Calculated properties

1. layered hexagonal (held flat) GaN with Zn on 25% of the cation sites and Sn on 25% of the cation sites, stress-free, one quasi-random Ga24Zn12Sn12N48 cell: r²SCAN+rVV10 effective coordination number of Ga 3.5, mean bond length of Ga 1.953 Å, effective coordination number of Zn 3.3, mean bond length of Zn 2.006 Å, effective coordination number of Sn 4.3, mean bond length of Sn 2.091 Å
2. halite-type GaN with iron replacing 8.33% of the host cations, zero pressure, one Ga44Fe4N48 SQS: r²SCAN+rVV10 (remark: an electronic state is unsure) effective coordination number of Ga 6.0, mean bond length of Ga 2.105 Å, effective coordination number of Fe 6.0, mean bond length of Fe 2.133 Å, effective coordination number of N 6.0, mean bond length of N 2.107 Å
3. cubic zinc-blende GaN with 25% of the cations substituted by Be and 25% by Sn, zero pressure, one Ga24Be12Sn12N48 SQS: r²SCAN+rVV10 effective coordination number of Ga 4.0, mean bond length of Ga 1.948 Å, effective coordination number of Sn 4.0, mean bond length of Sn 2.050 Å, effective coordination number of Be 3.9, mean bond length of Be 1.815 Å
4. cubic zinc-blende GaN with 16.7% of the cations substituted by Sr and 16.7% by Ge, zero pressure, one Ga32Sr8Ge8N48 SQS: r²SCAN+rVV10 effective coordination number of Ga 3.8, mean bond length of Ga 1.958 Å, effective coordination number of Ge 3.9, mean bond length of Ge 1.892 Å, effective coordination number of Sr 4.0, mean bond length of Sr 2.381 Å